Simulation summary

Ta$_{4}$MnSi in P4/mcc; SevenNet-l3i5 (machine-learned potential); c$_{44}$: 53.05 GPa; Hill-averaged Poisson ratio: 0.397; longitudinal acoustic velocity (polycrystalline average): 4.285 km s⁻¹; v$_{t}$ (polycrystal): 1.774 km s⁻¹; Debye temperature (elastic): 236.1 K
LiRuO$_{3}$ in Pnma, (001) slab, 7.5-Å-thick slab; r2SCAN; work function: 5.84 eV
NaGaSe$_{2}$ in I-42d; r2SCAN; c$_{33}$: 27.57 GPa; c$_{44}$: 19.17 GPa; frequency of the highest optical mode at Γ in the computed cell: 260.5 1/cm; Hill-averaged Poisson ratio: 0.373; longitudinal acoustic velocity (polycrystalline average): 3.330 km s⁻¹; v$_{t}$ (polycrystal): 1.500 km s⁻¹
Ag$_{4}$In$_{5}$ in C2/m; PBEsol; density of states within about 0.2 eV of the Fermi energy: 0.338 states/eV per atom
SrTlO$_{2}$Br in P2$_{1}$/m; PBEsol (remark: without LO-TO splitting); ω$_{max}$(Γ): 579 1/cm
Sr$_{2}$NF (strontium nitride fluoride), (001) slab, thickness ~13 Å, Br replacing the outermost F atoms; HISS+SOC; CBM depth below vacuum: 2.06 eV
Mg7AuC12 in P1, middle pair; HSE06; computed largest E$_{g}$ near the Fermi energy: 0.928 eV; computed electronic gap between occupied and empty levels: 0.928 eV
Nb2MnSi2 in P4/mbm, (100) surface, 6.3 Å film; r2SCAN+rVV10 (remark: not the ground state; doubtful: it includes the strain energy of another functional's geometry); surface energy per unit area: 2.93 J/m^2